Calculations on a Pca2_1 Hf0.5Zr0.5O2 (111) slab in vacuum (3 cation layers) (polar axis c, Hf and Zr in alternate planes, 1×2 cell, with 1 × (O²⁻ added on the positive face and O²⁻ taken off on the negative face) per 91 Å² cell) with HSE06 on r²SCAN+rVV10 geometries (remark: not checked against measurements; the k-mesh can miss a band edge) yield an electron affinity E_vac − E_C (bulk E_C, surface with positive bound polarization charge) of 2.36 eV and a depth of the bulk conduction band minimum below the vacuum level of the negative polar face of 2.17 eV.
With one-shot HSE06 on r²SCAN+rVV10 orbitals and geometries, we obtain for a Pca2_1 ZrO2 (010) slab in vacuum (6 cation layers) (polar axis c, bare) (remark: not checked against measurements; the k-mesh can miss a band edge) a χ (bulk CBM, two-surface average) of 2.79 eV.
With r²SCAN+rVV10, we obtain for an unsupported 6-cation-layer HfO2 (100) slab cleaved from the centrosymmetric orthorhombic Pbcn phase (indexed on a 4.9 × 5.7 × 5.2 Å cell, at +3% biaxial strain, bare) (remark: not checked against measurements; the k-mesh can miss a band edge) a χ (bulk CBM, two-surface average) of 3.16 eV.